Calculated properties

| Formula | Space group | Case | Method | Remark | Total magnetic moment per atom [μ_B/atom] |
|---|---|---|---|---|---|
| CuYF6 | R-3, No. 148 | - | HSE06 | doubtful: it relaxed to a cell whose proportions differ from the given one's by over 8% | 0.25 |
| CdLa2MnO6 | R3 | R3 order with 43% unlike pairs | PBEsol | - | 0.30 |